DFT results

compound  case  functional  remark  electron affinity [eV]
Se2V  nanosheet, -1% biaxial strain in its plane  hybrid DFT (HSE06)  -  5.06
ordered SiAs0.5P0.5  nanosheet, +1% biaxial strain in its plane  DFT-PBE  doubtful  3.93
OSSn2  nanosheet, -2% biaxial strain in its plane  HSE06@PBE  doubtful  3.42
MoSTe  nanosheet, -2% uniaxial strain along a shortest lattice vector  PBEsol+D3(BJ)  doubtful  4.82
ordered Cd0.5Mg0.5Cl2  nanosheet  hybrid DFT (HSE06)  -  3.29
BiBr6In  nanosheet  DFT-PBEsol  -  4.17
HfS6TiZr  nanosheet  DFT (r2SCAN)  -  5.50
H2CdO2  sheet, +1% biaxial strain in its plane  DFT (r2SCAN)  -  1.83
Ge4SSeTe2  nanosheet, +2% biaxial strain in its plane  HSE06@PBE  -  3.63
GeS  nanosheet, +1.5% biaxial strain in its plane  DFT-PBEsol  -  3.32
GeSSe  nanosheet, on the lattice of SnSSe  DFT (r2SCAN)  doubtful  6.27
ordered SnS0.5Se0.5  nanosheet, on the lattice of Ge2SSe  DFT (LDA)  -  3.43
PbSe  nanosheet  DFT-PBEsol  -  3.27
Br2Mg  nanosheet  DFT (LDA)  -  2.29
BiLaOS2  nanosheet  DFT-PBEsol  -  4.50
AlN2P  nanosheet  hybrid DFT (HSE06)  -  3.97
PtZrTiS6  sheet, on the lattice of HfZrTiS6  HSE03  -  5.12
SSeZr  nanosheet  DFT-PBE  doubtful  5.21
WCrO6  sheet  DFT (LDA)  doubtful  8.38
InTe  sheet  DFT-PBEsol  -  3.81
MoTe2  sheet  DFT-PBEsol  -  3.73
SeTe2Y2  nanosheet  hybrid DFT (HSE06)  -  4.86
AlBP2  nanosheet  DFT-PBEsol  -  3.67
Bi3SbS6  sheet  DFT-PBE  doubtful  5.35
PtS2  nanosheet  SCAN  -  4.45
Bi2STe2  nanosheet  DFT-PBE  doubtful  4.72
NiIBr  sheet, +4% biaxial strain in its plane  PBEsol+U  doubtful  4.54
MoSe2  sheet, +2.4% uniaxial strain in its plane, at right angles to a shortest lattice vector, other dimensions held  HSE03  -  3.91
Cl2Sn  nanosheet  DFT (r2SCAN)  -  4.23
GaInSeTe  nanosheet  HSE06@PBE  doubtful  3.34
STeW  nanosheet  DFT (r2SCAN)  doubtful  3.66
MoSe2Te2W  nanosheet  DFT-PBE  doubtful  4.43